First-principles data

Within r²SCAN molecular dynamics, one impact of a neutral 25 eV H atom on F-terminated Si(100)-(2×1) (one F per dimer atom) (incident along the normal, aimed at a point 0.1 Å from the highest Si atom, on a line that passes 0.59 Å from F 1.5 Å above the top and 0.10 Å from Si at the top, slab at 0 K, at the moment of the greatest force on the projectile) (remark: the pseudopotentials make the closest collision's repulsion too low; the slab is thin for this impact; one trajectory, not a mean) is found to have a depth z of the projectile (z = 0 at the topmost host atom, z > 0 below) of 2.68 Å.